Calculated properties

Crystal, Symmetry, Functional, Volume [Å³ per atom]
Ca2MgN6C6O6, R-3, optB88-vdW, 10.0